Computed values

[r2SCAN] trigonal WTi₂S₆ (P3̄1m, trigonal): density ρ = 4.666 g cm⁻³, mean nearest-neighbour (NN) spacing = 2.403 Å, a = 6.011 Å, c-axis length = 5.367 Å, average S-site bond length (3 nearest neighbors) = 2.414 Å
[r²SCAN+rVV10] triclinic C₃H₆N₈O₆ (P1̄, triclinic) (remark: doubtful): hole eff. mass (directional harmonic avg.) = 5.180 m_0